Calculated properties

Sn2CGe (No. 25), at 4.5 GPa | DFT-PBEsol | calculated band gap: 0.00 eV
AgCuMn2Sb2 (No. 115), +0.75% biaxial strain in the (001) plane | DFT-PBE | calculated band gap: 0.00 eV